Zn₄AlGaO₇ [P6₃/mmc, #194], (0001) in-plane biaxial strain of -1.5%
functional: r²SCAN
strain along the (0001) plane normal: 1.098 %

NbCr₂MnO₈ [Cm, #8]
functional: GGA-PBEsol
magnetization M: 0.67 μB/atom

Mn₃PtPdNi₇ [Pmmm, #47], at a pressure of 1.5 GPa
functional: SOGGA
theoretical Eg: 0.00 eV

SrSnF₆ [R-3m, #166]
functional: LDA
remark: doubtful: the cell is unstable against strain in DFT
stiffness matrix element C44: 24.26 GPa
VRH Poisson's ratio: 0.349
polycrystalline longitudinal elastic wave velocity vl: 5.098 km/s
polycrystalline transverse sound velocity: 2.455 km/s
Debye temperature derived from elastic moduli: 351.6 K

Cs₂KRbSe₆ [Cm, #8]
functional: r²SCAN
incompressibility: 15 GPa

KCd₂InS₄ [I-42m, #121]
functional: GGA-PBEsol
Debye temperature derived from elastic moduli: 159.7 K

V₅Mn₆Si [Cmmm, #65]
functional: BEEF-vdW
remark: doubtful
magnetization M: 0.10 μB/atom

Mn₂Co₅Pt [P4mm, #99]
functional: GGA-PBEsol
density of states within about 0.2 eV of the Fermi energy: 1.121 states/eV per atom
degree of spin polarisation around EF: -14.19 %
maximum local spin moment: 3.150 μ_B